Calculated properties

crystal & case & method & remark & thermodynamic threshold energy at 0 K [eV] \\
\hline
gas-phase dissociative ionization e⁻ + MoOCl(NMe2) → MoCl(NMe2)⁺ + O + 2 e⁻ & - & CCSD(T)//ωB97X-D3(BJ) & not checked against measurements; some of this molecule's thresholds have a large triples correction; a ground state's spin is unsure & 13.51 \\
the gas-phase dissociative electron attachment e⁻ + GaBr3(SMe2) → GaBr2(SMe2)⁻ + Br & - & ωB97M-V//ωB97X-D3(BJ) & not checked against measurements & 0.99 \\
gas-phase EI fragmentation HfOF₂ + e⁻ → [HfOF]⁺ + F + 2e⁻ & - & ωB97M-V//ωB97X-D3(BJ) & not checked against measurements & 14.13 \\
the gas-phase dissociative electron attachment e⁻ + GeMe3(OPh) → GeMe2(OPh) + CH3⁻ & - & PBE0-D3(BJ)//ωB97X-D3(BJ) & not checked against measurements & 3.38 \\
dissociative electron capture by Y(SiH₃)Cl₂ in the gas phase giving YCl₂ + SiH₃⁻ & - & r2SCAN-D4//ωB97X-D3(BJ) & not checked against measurements & 1.03 \\
process RuCl₂Br₂(g) + e⁻ → RuClBr₂(g) + Cl⁺(g) + 2e⁻ & - & CCSD(T)//ωB97X-D3(BJ) & not checked against measurements; some of this molecule's thresholds have a large triples correction & 15.35 \\
gas-phase EI fragmentation IrI₃ + e⁻ → [IrI₂]⁺ + I + 2e⁻ & - & B2GP-PLYP-D3(BJ)//ωB97X-D3(BJ) & not checked against measurements; includes a large, rough spin-orbit shift; a ground state's spin is unsure & 10.58 \\
gas-phase EI fragmentation SiF₂BrI + e⁻ → [SiF₂Br]⁺ + I + 2e⁻ & - & r2SCAN-D4//ωB97X-D3(BJ) & not checked against measurements & 11.67 \\
dissociative electron attachment to gas-phase GeCl₂I yielding Cl⁻ and GeClI & - & r2SCAN-D4//ωB97X-D3(BJ) & not checked against measurements & -1.30 \\
ion-pair production in the gas phase (e + HOCO → CO₂⁺ + H⁻ + e) & parent molecule: hydroxyformyl radical & PBE0-D3(BJ)//ωB97X-D3(BJ) & not checked against measurements & 13.04 \\
dissociative electron attachment to gas-phase CoBr₃ yielding Br⁻ and CoBr₂ & - & ωB97M-V//ωB97X-D3(BJ) & not checked against measurements & -2.21 \\
ion-pair production in the gas phase (e + CF₃OH → CF₂OH⁺ + F⁻ + e) & parent molecule: trifluoromethanol & PBE0-D3(BJ)//ωB97X-D3(BJ) & not checked against measurements & 9.91 \\
gas-phase dissociative electron attachment e⁻ + SnHEt2 → SnEt2 + H⁻ & - & r2SCAN-D4//ωB97X-D3(BJ) & not checked against measurements & 1.41 \\
dissociative attachment of a free electron to an isolated CuH molecule producing Cu and H⁻ & - & ωB97M-V//ωB97X-D3(BJ) & not checked against measurements & 2.00 \\
the gas-phase dissociative ionization e⁻ + (SiH3)2O → SiH3⁺ + SiH3O + 2 e⁻ & - & ωB97M-V//ωB97X-D3(BJ) & not checked against measurements & 13.45 \\
process TaOCl₂(g) + e⁻ → TaOCl(g) + Cl⁺(g) + 2e⁻ & - & CCSD(T)//ωB97X-D3(BJ) & not checked against measurements; a ground state's spin is unsure; lacks the spin-orbit correction & 18.21 \\
the gas-phase dissociative electron attachment e⁻ + CoH(CO) → Co(CO) + H⁻ & - & PBE0-D3(BJ)//ωB97X-D3(BJ) & not checked against measurements & 2.41 \\
EI fragmentation CuF + e⁻ → F⁺ + Cu + 2e⁻ in the gas phase & - & PBE0-D3(BJ)//ωB97X-D3(BJ) & not checked against measurements & 21.37 \\
gas-phase dissociative ionization e⁻ + InMe(NiPr2) → In(NiPr2)⁺ + CH3 + 2 e⁻ & - & PBE0-D3(BJ)//ωB97X-D3(BJ) & not checked against measurements & 7.25 \\
gas-phase dissociative ionization e⁻ + Hf(NMe2)3 → Hf(NMe2)2⁺ + NMe2 + 2 e⁻ & - & r2SCAN-D4//ωB97X-D3(BJ) & not checked against measurements & 9.36 \\
the gas-phase dissociative ionization e⁻ + SiMe3(NHSiMe3) → SiMe2(NHSiMe3) + CH3⁺ + 2 e⁻ & - & CCSD(T)//ωB97X-D3(BJ) & not checked against measurements & 13.74 \\
gas-phase dissociative electron attachment e⁻ + Al(nPr)Cl2 → Al(nPr)Cl + Cl⁻ & - & B2GP-PLYP-D3(BJ)//ωB97X-D3(BJ) & not checked against measurements & 1.51 \\
dissociative electron attachment to gas-phase AlF(OH)₂ yielding F⁻ and Al(OH)₂ & - & CCSD(T)//ωB97X-D3(BJ) & not checked against measurements & 3.46 \\
gas-phase electron-impact dissociative ionization Ru(NH₂)₂ + e⁻ → NH₂⁺ + Ru(NH₂) + 2e⁻ & - & B2GP-PLYP-D3(BJ)//ωB97X-D3(BJ) & not checked against measurements; a ground state's spin is unsure & 14.25 \\